compound, symmetry, case, functional, remark, elastic Debye temperature [K], lab value
CoFe3Pt4, I4/mmm, -, EAM (force field), not the ground state, 273.3, -
MgHgZnS3, P3m1, -, DFT-PBEsol, -, 242.1, -
BeCd3S4, I-42m, -, DFT-PBEsol, -, 279.6, -
Hf2ZrPd4Ge2Si2, Immm, on the lattice of Hf2ZrNi4Ge2Si2, DFT-PBEsol, -, 459.9, -
NbV5, Cmmm, -, DFT-PBEsol, -, 316.8, -
AlB2-type tantalum diboride, -, on the lattice of MoB2, DFT-r2SCAN, -, 667.4, "unstrained TaB2 (P6/mmm): Debye temperature 452 K (calorimetric, low-temperature heat capacity)"
La2LuO6Y, P-3m1, -, DFT-PBEsol, -, 290.8, -
AlCd2In3Se8, R-3m, -, DFT-PBEsol, -, 210.2, -
Ag2MgSe4Zr, I-4, -, DFT-r2SCAN, -, 158.0, -
MgS5Sr4, I4/mmm, -, DFT-PBEsol, -, 355.4, -
Ge2TaVZr2, Immm, -, DFT-HSE06, -, 402.8, -
FeIr2Mg, Fm-3m, -, DFT-r2SCAN, -, 383.1, -
AlNNb3, Cmcm, on the lattice of Nb3GaN, DFT-r2SCAN, -, 510.0, -
Bi2SbZr, Cmc2_1, -, DFT-HSE06, -, 223.8, -
Ag7Cd, Fmmm, on the lattice of Ag7In, DFT-r2SCAN, -, 211.7, -
CdTeSe2, C2/m, -, rev-vdW-DF2, -, 194.3, -
AlNi5Re, P4/mmm, -, DFT-PBEsol, -, 370.7, -
AgCs2CuTe2, P-6m2, -, AM05, -, 176.9, -
Cl6InKZn, P312, -, DFT-r2SCAN, -, 194.2, -
Ni2CuAl, P4/mmm, -, DFT-PBEsol, -, 511.2, -
Al4FeIr2, I4/mmm, on the lattice of FeCo2Al4, DFT-PBEsol, -, 545.1, -
ZrPdSi, P-62m, -, PET-OMat-S (machine-learned potential), -, 397.6, -
Al4CuLa2Pt, Amm2, -, DFT-PBEsol, -, 309.4, -
AsLaPd, P-6m2, -, DFT-r2SCAN, -, 272.0, -